DFT results

Au3O2 (R-3m)
functional: HSE06
calculated band gap: 0.00 eV